Computed values

Co3SnB (Pm-3m) by DFT (r2SCAN) -> density 8.87 g/cm³, energy above competing phases 136 meV/atom, cohesive energy 4.71 eV/atom, states at Fermi level 0.39 per eV per atom
Mg3BN3 (P4/mmm) by DFT (r2SCAN) -> density 2.81 g/cm³, energy above competing phases 63 meV/atom, cohesive energy 4.66 eV/atom [expt.: Mg3BN3 (hexagonal, Mg3BN3(I), low-pressure phase, P63/mmc): density 2.39 g/cm³]
Br3 Rb1 Zn1 (C2/c) by r2SCAN+rVV10 -> density 4.04 g/cm³, energy above competing phases 51 meV/atom, cohesive energy 2.78 eV/atom
wurtzite indium phosphide (P6₃mc) by DFT (r2SCAN) -> density 4.70 g/cm³, energy above competing phases -277 meV/atom, cohesive energy 3.27 eV/atom [expt.: InP (F-43m): density 4.81 g/cm³; InP (sphalerite, F-43m): cohesive energy 157.4 kcal/mol (heat of atomization from formation and evaporation heats)]
TlPrTe4 (P4/nbm) by DFT (r2SCAN) -> density 6.71 g/cm³, energy above competing phases 3 meV/atom
Mo1 Nb1 O6 Sr2 (C2/m) by r2SCAN+rVV10 -> density 5.94 g/cm³, energy above competing phases 1 meV/atom, cohesive energy 6.35 eV/atom
NaPH2 (C2/c) by r2SCAN+rVV10 -> density 1.59 g/cm³, energy above competing phases -15 meV/atom, cohesive energy 2.61 eV/atom
B1 Br3 Y3 (I4₁32) by DFT (r2SCAN) -> density 4.85 g/cm³, energy above competing phases -36 meV/atom, cohesive energy 4.72 eV/atom, states at Fermi level 0.30 per eV per atom
Bi2 Mg1 Sr2 (Cmc2₁) by r2SCAN+rVV10 -> density 5.82 g/cm³, energy above competing phases -34 meV/atom, cohesive energy 3.12 eV/atom
Ba1 Li4 Mg2 (I4/mmm) by r2SCAN+rVV10 -> density 1.92 g/cm³, energy above competing phases 22 meV/atom, cohesive energy 1.79 eV/atom, states at Fermi level 0.65 per eV per atom
As1 Ga1 N4 Zn2 (Pmn2₁) by DFT (r2SCAN) -> density 6.04 g/cm³, energy above competing phases 11 meV/atom, cohesive energy 3.73 eV/atom
CaMgSb (P4/nmm) by r2SCAN+rVV10 -> density 3.87 g/cm³, energy above competing phases 169 meV/atom, cohesive energy 2.99 eV/atom, states at Fermi level 0.42 per eV per atom